Computed values

| crystal | symmetry | case | functional | remark | ΔE_sub [eV] |
|---|---|---|---|---|---|
| In3Sc4N7 | C2/m | cadmium incorporated on the indium sublattice (CdIn) (site 1 of 2), 1 in 6 | DFT-r2SCAN | - | 1.88 |
| ordered Sn0.2Si0.8C | R3m | boron incorporated on the carbon sublattice (BC) (site 4 of 5), 1 in 15 | DFT-PBEsol | - | 1.59 |
| CuAl7 | C2/m | Cd substituting for Al (site 1 of 4), 1 in 21 | PET-MAD-S 1.6 (machine-learned potential) | - | 0.68 |
| carbon | - | substitutional phosphorus (PC) in a sheet, 1 in 32 | DFT-PBE | doubtful: it includes the strain energy of another functional's geometry | 2.97 |
| PdTh | Pnma | platinum incorporated on the palladium sublattice (PtPd), 1 in 16 | PET-OMat-S (machine-learned potential) | - | -0.92 |
| ordered In0.5Al0.5O | P6_3/mmc | lead incorporated on the indium sublattice (PbIn), 1 in 8 | DFT-PBEsol | doubtful | 1.16 |
| Zn2MgO3 | Cm | gallium incorporated on the zinc sublattice (GaZn) (site 2 of 4), 1 in 12 | PBE+D3(BJ) | doubtful: it includes the strain energy of another functional's geometry | -0.07 |
| PbSiC2 | P-4m2 | germanium incorporated on the silicon sublattice (GeSi), 1 in 8 | PBE+D3(BJ) | doubtful: it includes the strain energy of another functional's geometry | 1.05 |